Q: What does PBEsol give for magnesium lanthanum manganese carbide (MgLa2MnC) (No. 123)?
A: The electronic density of states near the Fermi level (within about 0.4 eV) is 0.816 states/eV per atom, the DOS spin polarization near EF is -28.78 % and the max. atomic spin moment ms is 1.857 μ_B.